Calculated properties

Cs2Cd2Cl3I3 [P-4m2], on the lattice of Cs2Pb2Cl3I3 by GGA-PBE → mean nearest-neighbour (NN) spacing 3.209 Å, average distance from the Cd site to its 6 nearest neighbors 3.060 Å